DFT results

When PtSrBaBr in P21/m is calculated with r²SCAN, the E_form is -1.48 eV per atom.

When K3H2F in I4/mmm is calculated with GW (G0W0 from r²SCAN), the computed band gap Eg is 7.11 eV.

When GaAl3N4 in P-4m2 (-1% biaxial strain in the (100) plane) is calculated with G0W0+BSE, the refractive index n at 589 nm with electron-hole interaction is 2.228.

We ran r²SCAN+D3(BJ) on lanthanum orthoniobate in P2/c and found that its direction-averaged optical dielectric constant is 4.558 and its zero-frequency electronic refractive index (directional average) is 2.135. As measured, LaNbO4 (fergusonite, C2/c) has a refractive index of 2.094 (single crystal, middle principal value).